Calculations on an In atom (bonded to 5 O; 2.81 Å from the defect) at an O vacancy with one H 3.2 Å away (charge -1; as H on metal; the missing O was bonded to 3 In and 1 Ga; the metals nearest to the vacant site are Zn at 1.4 Å, In at 1.8 Å, In at 2.3 Å, Ga at 3.0 Å and Ga at 3.5 Å) in reduced-density amorphous InGaZnO4 (ρ = 5.53 g cm⁻³) with LAK on r2SCAN geometries (remark: such values missed their lab check, which had only other elements; a learned potential made the glass; metals trap two of the electrons, and in HSE06 such forms are almost never as stable as charge +1; includes a lasting rearrangement of the glass; the sign means little, as η is near 1) yield a quadrupole coupling C_Q of ¹¹⁵In of -194 MHz. With DFT (PBEsol), we obtain for O diffusion along the Σ7 (111) twist grain boundary in fcc Cu (remark: the same calculation in r2SCAN missed its lab check) a segregation energy from its most stable site in bulk Cu (negative if bound) of -0.80 eV. Calculations on the H-elimination step cyclo[C(CHCH)CH(O)CHCHCH]* → cyclo[C(CHC)CH(O)CHCHCH]* + H* on an Rh(100) slab with rev-vdW-DF2 (remark: not checked against measurements) yield a reaction energy (each species adsorbed separately) of -0.02 eV. With RPBE on rescaled rev-vdW-DF2 geometries, we obtain for subsurface C_i below TiN(100) (1.4 C atoms/nm², most stable site 2.15 to 4.3 Å deep) (remark: the same calculation in rev-vdW-DF2 missed its lab check on pure metals; a host atom moved far off its site) an absorption energy (C taken from gaseous CH4 minus 2 H2, negative if exothermic) of 6.09 eV. With DFT (r2SCAN), we obtain for H_i–Al_C in carbon (C) in Fd-3m, no. 227 (net spin 0 μB at charge 0 and 1 μB at charge -1) (remark: the pair isn't bound at some charges; other motions may carry the capture; one vibration describes it poorly; from an extrapolated curve; such barriers missed their lab check, and real ones can be far lower) a Marcus capture barrier (hole capture at charge -1) of 0.34 eV. Calculations on the Ti_Al defect in Mo3Al in Pm-3n, no. 223 with DFT (r2SCAN) (remark: not checked against measurements) yield a solution energy (against bulk Ti and bulk Al) of 0.91 eV. Calculations on InGaZnO4 (R3m) containing 1.4×10²¹ cm⁻³ of P_Zn defects (11.1% of Zn sites) (crystal with Ga and Zn in separate layers, periodic array of neutral dopants, at the undoped r2SCAN lattice, site symmetry m, no spin-orbit coupling) with DFT (r2SCAN) (remark: not checked against measurements; the host is distorted throughout the cell; another form is close in energy, and other methods may prefer it) yield a Fermi level above the conduction band edge of 0.964 eV. Calculations on interstitial cobalt (Co_i) diffusion in ferroelectric orthorhombic hafnium oxide (path: the lowest for long-range travel along one line, charge 0) with DFT (PBEsol) (remark: not checked against measurements) yield a migration barrier of 1.57 eV and a migration volume (positive if pressure raises the barrier) of 4.3 Å³. With LAK on r2SCAN geometries, we obtain for Ce:MgZnO2 (Pmc2₁) at [Ce] = 6.6×10²⁰ cm⁻³, i.e. 3.12% of the Mg sites (ordered alloy, periodic array of neutral dopants, at the undoped r2SCAN lattice, no spin-orbit coupling) (remark: not checked against measurements) a Fermi level above the conduction band edge (undoped host with as many electrons in jellium) of 0.741 eV. With rev-vdW-DF2, we obtain for the band of the Hf-O stretch of O bonded to Hf and three La (mixed with the La-O stretch of O bonded to Hf and three La; one mode per cell) at the reacting site before the step O-H* + O-HfCl3* → (O)2HfCl2* + HCl (earlier: HfCl4 binds at O-H and loses Cl as HCl) on hydroxyl-terminated hexagonal La2O3(0001) with a surface OH density of 10.0 nm⁻² (1.2 nm² cell) (remark: one of several forms of this termination) a mean length of the stretching bonds of 1.964 Å. Calculations on Pca2₁ Hf0.75Zr0.25O2 with 3.12% Ge on the cation sites (stress-free, one quasi-random Hf23Zr8GeO64 cell) with hybrid DFT (HSE06) (remark: not checked against measurements) yield a lattice constant a of 5.267 Å, a lattice constant b of 5.029 Å and a lattice constant c of 5.061 Å. Calculations on the transition state of the gas-phase protolysis SiH2(CH3)(N(CH3)2) + H2 → SiH3N(CH3)2 + CH4 (singlet path) with ωB97X-D3(BJ) yield a H-C distance (forming bond) of 1.38 Å and a H-C Mayer bond order (forming bond) of 0.36. Calculations on Te_Si–Sn_Si in silicon-I (in its lowest form at each charge) with DFT (r2SCAN) yield a lowest principal value of the elastic dipole (positive if it expands the crystal) (charge +2, Fermi level at the valence band top) of 14.3 eV, a middle principal value of the elastic dipole (positive if it expands the crystal) (charge +2, Fermi level at the valence band top) of 15.8 eV and a highest principal value of the elastic dipole (positive if it expands the crystal) (charge +2, Fermi level at the valence band top) of 15.8 eV. With r2SCAN+rVV10//rev-vdW-DF2, we obtain for Co(CH3N(CH3)CH2CHN(CH3)CH3)Cl2* dissociation to CoCl2* and CH3N(CH3)CH2CHN(CH3)CH3* on Si-terminated CoSi2(111) (remark: the same calculation in rev-vdW-DF2 missed its lab check; a bond is so stretched that an adsorbate may be little more than its pieces) an activation barrier from the adsorbed reactant of 0.34 eV. With harmonic transition-state theory on rev-vdW-DF2, we obtain for the reaction Ru(C6H6)(chd)* → Ru(chd)* + C6H6* on Al/Ru-terminated RuAl(110) (chd: 1,3-cyclohexadiene) (remark: this method missed its lab check on barriers; the path may rise further; only an estimate, as no saddle converged) a log10 of the forward rate constant in s⁻¹ (200 °C) of -1.7, a log10 of the forward rate constant in s⁻¹ (300 °C) of 0.6, a log10 of the forward rate constant in s⁻¹ (400 °C) of 2.3, a log10 of the backward rate constant in s⁻¹ (300 °C, per site at unit coverages) of -17.8 and a log10 of the reaction probability per collision from the gas (300 °C) of -7.2. With optB88-vdW//rev-vdW-DF2, we obtain for TaF(ad) → Ta(ad) + F(ad) on the Al-terminated Al3Ta(110) slab pre-dosed with 9.3 C per nm² (1.4 nm² cell) (remark: the same calculation in rev-vdW-DF2 missed its lab check on clean surfaces' barriers; the surface itself rearranges; the layer rearranges into a lower form than its reference; an adsorbed state may be short-lived; the layer has a lower arrangement that the search missed; the barrier may be too high, as the path starts above the reactants' lowest state; the saddle has no imaginary mode on a rigid slab; counts from the reactant's rearranged layer; the top may be too high, as its layer is in a higher form than the reactant's; the search may have missed a lower arrangement of the layer; may include a further rebuilding of the surface; the barrier may be too low, as DFT didn't follow the whole path) an activation barrier from the adsorbed reactant of 1.61 eV.